formula; space group; method; remark; result
hexagonal AuSn(0001) on top of cubic BeS(110); -; r²SCAN+rVV10; -; "closest atomic contact across the interface 2.35 Å; interface dipole -0.713 eV"
Hf₅Sb₄; I4/m; r²SCAN+rVV10; -; Wad on Zn(0001) (r²SCAN+rVV10) 1.23 J/m²
hexagonal Ta₃AlC₂(0001)/tetragonal HfO₂(101) Schottky contact; -; r²SCAN+rVV10 with HSE06 band edges; this method failed a lab check: a barrier's change between two metals on one substrate; "electron Schottky barrier 1.82 eV; hole Schottky barrier 4.48 eV"
P-4m2 InGaSb2(100) [zincblende (110)] on Pnma MoO3(100); -; r²SCAN+rVV10 with HSE06 band edges; -; "valence band lineup (InGaSb₂ measured from MoO₃) 2.53 eV; conduction band lineup (InGaSb₂ measured from MoO₃) -0.558 eV"
interface of Si with SiGe (Ge fraction 0.03125) on a (110) Si substrate; -; HSE06 with spin–orbit coupling; -; "conduction band lineup (Si₀.₉₆₈₇₅Ge₀.₀₃₁₂₅ measured from Si) 0.00698 eV; valence band lineup (Si measured from Si₀.₉₆₈₇₅Ge₀.₀₃₁₂₅) -0.0349 eV; computed band gap of Si 1.12 eV; computed band gap of Si₀.₉₆₈₇₅Ge₀.₀₃₁₂₅ 1.09 eV"
cubic Mo(110)/rhombohedral RbNdO₂(10-14) Schottky contact; -; r²SCAN+rVV10 with HSE06 band edges; "this method failed a lab check: a barrier's change between two metals on one substrate; 4f levels left out"; "electron Schottky barrier 0.947 eV; hole Schottky barrier 3.84 eV"
Mo₃Sn–Al₂O₃ interface; -; DFT-r2SCAN; "a learned potential made the glass; this method failed a lab check: effective work function on HfO₂"; Φm,eff 4.22 eV
Mo₀.₇₅W₀.₂₅Te₂/HfS₂ vdW heterojunction; -; r²SCAN+rVV10 with HSE06 band edges; "unreliable, as it has next to no gap; this method failed a lab check: barrier for holes"; valence band lineup (HfS₂ measured from Mo₀.₇₅W₀.₂₅Te₂) -1.76 eV
cubic Pd(100)/cubic CaF₂(111) Schottky contact; -; r²SCAN+rVV10 with HSE06 band edges; this method failed a lab check: a barrier's change between two metals on one substrate; "electron Schottky barrier 4.19 eV; hole Schottky barrier 5.31 eV"
orthorhombic BaNb₂O₆(010)/cubic LaAlO₃(110) heterojunction; -; r²SCAN+rVV10 with HSE06 band edges; -; "valence band lineup (BaNb₂O₆ measured from LaAlO₃) -0.775 eV; conduction band lineup (BaNb₂O₆ measured from LaAlO₃) -1.30 eV"
trigonal MgI₂(01-11)/tetragonal Ca₄P₂O(110) heterojunction; -; r²SCAN+rVV10 with HSE06 band edges; -; "valence band lineup (MgI₂ measured from Ca₄P₂O) -2.55 eV; conduction band lineup (MgI₂ measured from Ca₄P₂O) -0.450 eV"
C2/m As2Te3(001) on Cmcm DyCl3(001); -; r²SCAN+rVV10 with HSE06 band edges; 4f levels left out; "valence band lineup (As₂Te₃ measured from DyCl₃) 3.74 eV; conduction band lineup (As₂Te₃ measured from DyCl₃) -0.381 eV"
tetragonal TiAl₃(112)/cubic Gd₂O₃(110) Schottky contact; -; r²SCAN+rVV10 with HSE06 band edges; "this method failed a lab check: a barrier's change between two metals on one substrate; 4f levels left out"; "electron Schottky barrier 1.72 eV; hole Schottky barrier 3.67 eV"
Pnma TcP3(100) on R-3c Al2O3(11-23), fit 2; -; r²SCAN+rVV10 with HSE06 band edges; -; "valence band lineup (TcP₃ measured from Al₂O₃) 2.37 eV; conduction band lineup (TcP₃ measured from Al₂O₃) -4.88 eV"
cubic SrCl₂(110) on top of tetragonal ZnSiAs₂(110); -; r²SCAN+rVV10; -; "ideal work of separation (W_sep) 0.327 J/m²; closest atomic contact across the interface 2.19 Å; interface dipole -1.50 eV"
Ba3Mo2O9; R-3m; G0W0@r²SCAN (with r²SCAN's spin-orbit coupling added); -; "computed Eg^dir (G0W0+SOC) 3.62 eV; computed energy of the minimum direct gap above Eg in G₀W₀ with SO coupling 0.00 eV"